Calculated properties

Calculations on the aqueous cleavage of the Si-O bond of Si(OH)2-O in the ring Si(OH)2O(Si(OH)2O)2 (a cluster model of strained SiO2) by HF with H3O⁺ (3 extra explicit H2O, [preassociated etchant] = 1 M, associative mechanism) with ωB97M-V/SMD//B3LYP-D4 (remark: this method missed its lab check) yield a Gibbs energy of the reactant complex relative to the separated reactants (25 °C) of 15.4 kJ/mol, a Gibbs energy of the first transition state relative to the separated reactants (Si-F forms and H transfer, 25 °C) of 49.1 kJ/mol, a Gibbs energy of the first intermediate relative to the separated reactants (adduct, 25 °C) of 34.6 kJ/mol, a Gibbs energy of the second intermediate relative to the separated reactants (adduct, 25 °C) of 34.0 kJ/mol, a Gibbs energy of the third transition state relative to the separated reactants (Si-O breaks, 25 °C) of 34.9 kJ/mol and a Gibbs energy of the product complex relative to the separated reactants (25 °C) of -1.7 kJ/mol.

With ωB97M-V/C-PCM//B3LYP-D4, we obtain for the aqueous-phase HF attack that cleaves the Y–O bond of the Y-silicate model cluster Y(OH)$_{2}$(H$_{2}$O)-OSi(OH)$_{3}$ (1 M etchant, 3 more waters treated explicitly, bond from the metal to the incoming group forms first) (remark: this method missed its lab check; includes the metal's uptake of water; the metal may hold too few waters; forms with a further bridge, which can be much lower, were left out) a Gibbs energy of the reactant complex relative to the separated reactants (25 °C) of -108.6 kJ/mol, a Gibbs energy of the first transition state relative to the separated reactants (Y-F forms, 25 °C) of -71.8 kJ/mol, a Gibbs energy of the first intermediate relative to the separated reactants (with the bond whole and a new group other than water on the metal, 25 °C) of -134.4 kJ/mol, a Gibbs energy of the second transition state relative to the separated reactants (2 H transfers, 25 °C) of -106.9 kJ/mol, a Gibbs energy of the second intermediate relative to the separated reactants (with the bond whole and a new group other than water on the metal, 25 °C) of -101.9 kJ/mol and a Gibbs energy of the third transition state relative to the separated reactants (Y-O breaks, 25 °C) of -83.7 kJ/mol.